Computed values

| formula | space group | functional | result |
|---|---|---|---|
| Ba3ZnRuIrO9 | P-3m1 | r²SCAN | magnitude of the Ir quadrupole coupling constant 265 MHz; frequency of the uppermost Ir NQR line 136 MHz |
| LaIrIn4Ga | P4/mmm | r²SCAN | magnitude of the Ir quadrupole coupling constant 32.6 MHz; frequency of the uppermost Ir NQR line 16.3 MHz |
| AuIrS2 | R-3m | r²SCAN | magnitude of the Ir quadrupole coupling constant 287 MHz; frequency of the uppermost Ir NQR line 144 MHz |
| FeRhIrPd | P4mm | r²SCAN | magnitude of the Ir quadrupole coupling constant 45.5 MHz; frequency of the uppermost Ir NQR line 22.7 MHz |
| SrIr2Al3 | Cmcm | r²SCAN | magnitude of the Ir quadrupole coupling constant 619 MHz; frequency of the uppermost Ir NQR line 310 MHz |
| RbHg2InBr8 | P-1 | r2SCAN+rVV10 | magnitude of the Hg quadrupole coupling constant 303 MHz; frequency of the uppermost Hg NQR line 157 MHz |
| Cu3Au3Ga | P63/m | r²SCAN | magnitude of the Au quadrupole coupling constant 51.8 MHz; frequency of the uppermost Au NQR line 28.8 MHz |
| BaN | P-1 | r2SCAN+rVV10 | magnitude of the N quadrupole coupling constant 0.804 MHz; frequency of the uppermost N NQR line 0.798 MHz |
| BaCa2Ag | Cmcm | r²SCAN | magnitude of the Ca quadrupole coupling constant 1.11 MHz; frequency of the uppermost Ca NQR line 0.234 MHz; principal component of the electric field gradient at the silver site -4.91 ×10²¹ V/m²; η of the EFG at Ag 0.24 |
| BaNi2Ir | R3m | r²SCAN | magnitude of the Ir quadrupole coupling constant 399 MHz; frequency of the uppermost Ir NQR line 199 MHz |
| HgAuUTe3 | Cmcm | r2SCAN+rVV10 | magnitude of the Au quadrupole coupling constant 183 MHz; frequency of the uppermost Au NQR line 98.8 MHz |
| CrRh5Ir2 | I4/mmm | r²SCAN | magnitude of the Ir quadrupole coupling constant 31.3 MHz; frequency of the uppermost Ir NQR line 15.7 MHz |
| Zr3NiIr2Zn2Al | Amm2 | r²SCAN | magnitude of the Ir quadrupole coupling constant 683 MHz; frequency of the uppermost Ir NQR line 343 MHz |
| LaIrPtGe2 | P4/nmm | r²SCAN | magnitude of the Ir quadrupole coupling constant 41.9 MHz; frequency of the uppermost Ir NQR line 21.0 MHz; principal component of the electric field gradient at the platinum site -0.96 ×10²¹ V/m²; η of the EFG at Pt 0.00 |
| CsLiOsCl6 | P312 | r2SCAN+rVV10 | magnitude of the Li quadrupole coupling constant 0.017 MHz; principal component of the electric field gradient at the osmium site -40.3 ×10²¹ V/m²; η of the EFG at Os 0.00; magnitude of the Os quadrupole coupling constant 839 MHz; frequency of the uppermost Os NQR line 419 MHz |
| Y6Ni2S | P21/c | r²SCAN | magnitude of the S quadrupole coupling constant 1.82 MHz; frequency of the uppermost S NQR line 0.913 MHz |
| Ca2IrIn3 | P63/mmc | r²SCAN | magnitude of the Ir quadrupole coupling constant 77.7 MHz; frequency of the uppermost Ir NQR line 38.8 MHz |
| LaHgO2Br | P21/m | r²SCAN | magnitude of the Hg quadrupole coupling constant 588 MHz; frequency of the uppermost Hg NQR line 295 MHz |
| NbCoRhIr | Pmmm | r²SCAN | magnitude of the Ir quadrupole coupling constant 227 MHz; frequency of the uppermost Ir NQR line 116 MHz |
| Ti3NiIr2InAl2 | Amm2 | r²SCAN | magnitude of the Ir quadrupole coupling constant 509 MHz; frequency of the uppermost Ir NQR line 267 MHz |
| KAuBr2 | R-3m | r2SCAN+rVV10 | magnitude of the Au quadrupole coupling constant 477 MHz; frequency of the uppermost Au NQR line 239 MHz |
| MgAuAl2 | Cmcm | r²SCAN | magnitude of the Au quadrupole coupling constant 87.3 MHz; frequency of the uppermost Au NQR line 44.1 MHz |
| Ti3MoAu | Cmcm | r²SCAN | magnitude of the Au quadrupole coupling constant 19.4 MHz; frequency of the uppermost Au NQR line 9.94 MHz |
| RbAuPaTe3 | Cmcm | r2SCAN+rVV10 | magnitude of the Au quadrupole coupling constant 65.6 MHz; frequency of the uppermost Au NQR line 32.8 MHz |